DFT results

## IO$_2$F (iodine dioxide fluoride) [P2$_1$2$_1$2$_1$]
r2SCAN+rVV10 shifted to the HSE06 gap results
onset of direct absorption at 1 per μm: 4.31 eV
calculated onset above band gap: 0.04 eV
onset of direct absorption at 10 per μm: 4.44 eV
direct absorption at 589 nm: 0.00 per μm
efficiency of an ideal solar cell 0.5 μm thick by direct absorption: 0.0 %

## C15H12F2O2 [P-1]
r2SCAN+rVV10 shifted to the HSE06 gap results
onset of direct absorption at 1 per μm: 4.06 eV
calculated onset above band gap: 0.00 eV
onset of direct absorption at 10 per μm: 4.06 eV
direct absorption at 589 nm: 0.00 per μm
efficiency of an ideal solar cell 0.5 μm thick by direct absorption: 0.0 %

## RbInPaCl$_6$ [P-31c]
r2SCAN+rVV10 shifted to the HSE06 gap results
onset of direct absorption at 1 per μm: 4.59 eV
calculated onset above band gap: 1.32 eV
onset of direct absorption at 10 per μm: 5.27 eV
direct absorption at 589 nm: 0.00 per μm
efficiency of an ideal solar cell 0.5 μm thick by direct absorption: 0.2 %

## Ce$_6$ZnSi$_2$S$_{14}$ [P3]
r2SCAN shifted to the HSE06 gap results
onset of direct absorption at 1 per μm: 2.85 eV
calculated onset above band gap: 0.11 eV
onset of direct absorption at 10 per μm: 4.39 eV
direct absorption at 589 nm: 0.00 per μm
efficiency of an ideal solar cell 0.5 μm thick by direct absorption: 4.8 %

## BaGa$_2$GeS$_6$ (BGGS) [C2/c]
r2SCAN+rVV10 shifted to the HSE06 gap results
onset of direct absorption at 1 per μm: 3.54 eV
calculated onset above band gap: 0.37 eV
onset of direct absorption at 10 per μm: 3.98 eV
direct absorption at 589 nm: 0.00 per μm
efficiency of an ideal solar cell 0.5 μm thick by direct absorption: 1.1 %

## C$_6$H$_{10}$O$_2$S [Pnma]
r2SCAN+rVV10 shifted to the HSE06 gap results
onset of direct absorption at 1 per μm: 5.99 eV
calculated onset above band gap: 0.13 eV
onset of direct absorption at 10 per μm: 6.06 eV
direct absorption at 589 nm: 0.00 per μm
efficiency of an ideal solar cell 0.5 μm thick by direct absorption: 0.0 %

## K$_3$VCl$_6$ [P2$_1$/c]
r2SCAN+U+rVV10 shifted to the HSE06 gap results
onset of direct absorption at 1 per μm: 3.19 eV
calculated onset above band gap: 0.10 eV
onset of direct absorption at 10 per μm: 4.42 eV
direct absorption at 589 nm: 0.00 per μm
efficiency of an ideal solar cell 0.5 μm thick by direct absorption: 0.7 %

## Na$_2$BiGaBr$_6$ [R3]
r2SCAN+rVV10 shifted to the HSE06 gap results
onset of direct absorption at 1 per μm: 2.82 eV
calculated onset above band gap: 0.06 eV
onset of direct absorption at 10 per μm: 3.17 eV
direct absorption at 589 nm: 0.00 per μm
efficiency of an ideal solar cell 0.5 μm thick by direct absorption: 6.6 %

## CsK2PdF5 [P4/mbm]
r2SCAN shifted to the HSE06 gap results
onset of direct absorption at 1 per μm: 5.24 eV
calculated onset above band gap: 0.57 eV
onset of direct absorption at 10 per μm: 7.34 eV
direct absorption at 589 nm: 0.00 per μm
efficiency of an ideal solar cell 0.5 μm thick by direct absorption: 0.0 %

## NaNpO$_4$ [Cmmm]
r2SCAN shifted to the HSE06 gap results
onset of direct absorption at 1 per μm: 2.90 eV
calculated onset above band gap: 0.11 eV
onset of direct absorption at 10 per μm: 3.21 eV
direct absorption at 589 nm: 0.00 per μm
efficiency of an ideal solar cell 0.5 μm thick by direct absorption: 5.7 %

## GeSeBr2 [Pnna]
r2SCAN+rVV10 shifted to the HSE06 gap results
onset of direct absorption at 1 per μm: 3.22 eV
calculated onset above band gap: 0.24 eV
onset of direct absorption at 10 per μm: 3.52 eV
direct absorption at 589 nm: 0.00 per μm
efficiency of an ideal solar cell 0.5 μm thick by direct absorption: 2.5 %

## K$_5$Zr$_2$F$_{13}$ [C2/m]
r2SCAN shifted to the HSE06 gap results
onset of direct absorption at 1 per μm: 8.88 eV
calculated onset above band gap: 0.24 eV
onset of direct absorption at 10 per μm: 9.38 eV
direct absorption at 589 nm: 0.00 per μm
efficiency of an ideal solar cell 0.5 μm thick by direct absorption: 0.0 %

## Ca$_2$TiO$_4$ [P2$_1$/c]
r2SCAN shifted to the HSE06 gap results
onset of direct absorption at 1 per μm: 6.02 eV
calculated onset above band gap: 0.05 eV
onset of direct absorption at 10 per μm: 6.39 eV
direct absorption at 589 nm: 0.00 per μm
efficiency of an ideal solar cell 0.5 μm thick by direct absorption: 0.0 %

## In(NH$_3$)F$_3$ [Aem2]
r2SCAN+rVV10 shifted to the HSE06 gap results
onset of direct absorption at 1 per μm: 6.81 eV
calculated onset above band gap: 0.51 eV
onset of direct absorption at 10 per μm: 7.49 eV
direct absorption at 589 nm: 0.00 per μm
efficiency of an ideal solar cell 0.5 μm thick by direct absorption: 0.0 %

## C7H9CoNO7 [#2]
r2SCAN+U+rVV10 shifted to the HSE06 gap results
onset of direct absorption at 1 per μm: 4.05 eV
calculated onset above band gap: 0.10 eV
onset of direct absorption at 10 per μm: 5.01 eV
direct absorption at 589 nm: 0.00 per μm
efficiency of an ideal solar cell 0.5 μm thick by direct absorption: 0.0 %

## triclinic CuWO4 [P-1]
r2SCAN shifted to the HSE06 gap results
onset of direct absorption at 1 per μm: 3.59 eV
calculated onset above band gap: 0.07 eV
onset of direct absorption at 10 per μm: 3.90 eV
direct absorption at 589 nm: 0.00 per μm
efficiency of an ideal solar cell 0.5 μm thick by direct absorption: 0.9 %

## CaFeO2 [P-421m]
r2SCAN+U shifted to the HSE06 gap results
onset of direct absorption at 1 per μm: 2.91 eV
calculated onset above band gap: 0.10 eV
onset of direct absorption at 10 per μm: 4.06 eV
direct absorption at 589 nm: 0.00 per μm
efficiency of an ideal solar cell 0.5 μm thick by direct absorption: 5.4 %

## laurionite-type lead hydroxide iodide
r2SCAN shifted to the HSE06 gap with spin–orbit coupling results
onset of direct absorption at 1 per μm: 3.21 eV
calculated onset above band gap: 0.13 eV
onset of direct absorption at 10 per μm: 3.35 eV
direct absorption at 589 nm: 0.00 per μm
efficiency of an ideal solar cell 0.5 μm thick by direct absorption: 2.6 %

## C$_8$H$_{13}$NO$_7$ [P-1]
r2SCAN+rVV10 shifted to the HSE06 gap results
onset of direct absorption at 1 per μm: 4.85 eV
calculated onset above band gap: 0.52 eV
onset of direct absorption at 10 per μm: 5.38 eV
direct absorption at 589 nm: 0.00 per μm
efficiency of an ideal solar cell 0.5 μm thick by direct absorption: 0.0 %

## RbBaUO4 [I4mm]
r2SCAN+U shifted to the HSE06 gap results
onset of direct absorption at 1 per μm: 5.19 eV
calculated onset above band gap: 1.53 eV
onset of direct absorption at 10 per μm: 5.60 eV
direct absorption at 589 nm: 0.00 per μm
efficiency of an ideal solar cell 0.5 μm thick by direct absorption: 0.1 %

## MgGe$_3$Br$_8$ [R-3m]
r2SCAN+rVV10 shifted to the HSE06 gap results
onset of direct absorption at 1 per μm: 3.45 eV
calculated onset above band gap: 0.22 eV
onset of direct absorption at 10 per μm: 3.79 eV
direct absorption at 589 nm: 0.00 per μm
efficiency of an ideal solar cell 0.5 μm thick by direct absorption: 1.4 %

## CaNi$_3$(P$_2$O$_7$)$_2$ [P2$_1$/c]
r2SCAN+U shifted to the HSE06 gap results
onset of direct absorption at 1 per μm: 5.72 eV
calculated onset above band gap: 0.16 eV
onset of direct absorption at 10 per μm: 6.65 eV
direct absorption at 589 nm: 0.00 per μm
efficiency of an ideal solar cell 0.5 μm thick by direct absorption: 0.0 %

## Cs$_2$TiCl$_2$F$_4$ [C2/m]
r2SCAN+rVV10 shifted to the HSE06 gap results
onset of direct absorption at 1 per μm: 4.91 eV
calculated onset above band gap: 0.06 eV
onset of direct absorption at 10 per μm: 4.98 eV
direct absorption at 589 nm: 0.00 per μm
efficiency of an ideal solar cell 0.5 μm thick by direct absorption: 0.0 %

## RaCo$_2$F$_6$ [P-31m]
r2SCAN+U shifted to the HSE06 gap results
onset of direct absorption at 1 per μm: 5.05 eV
calculated onset above band gap: 0.19 eV
onset of direct absorption at 10 per μm: 7.96 eV
direct absorption at 589 nm: 0.00 per μm
efficiency of an ideal solar cell 0.5 μm thick by direct absorption: 0.0 %